DFT results

When threefold-coordinated oxygen vacancy adjacent to Sn in polar HfO2 at Δμ(O) = −4 eV is calculated with DFT-HSE06, the depth of the first electron is 3.28 eV, the optical depth of the first electron is 4.78 eV and the binding energy is 0.171 eV.